Formula; Case; Method; Remark; Isotropic ¹¹⁵In hyperfine coupling a [MHz]; Axial ¹¹⁵In hyperfine coupling b (A∥ = a + 2b) [MHz]
bixbyite indium sesquioxide; vanadium at the In position, charge +1, spin 1/2, on the In site with 6 O at a mean 2.19 Å, about C2 symmetry, nucleus: In with 6 O at 2.15 to 2.35 Å, 3.37 Å from the atom with the most spin, mean of 2 alike; PBEsol on HSE06 geometries; the isotropic part lacks core polarization; 78.4; 0.62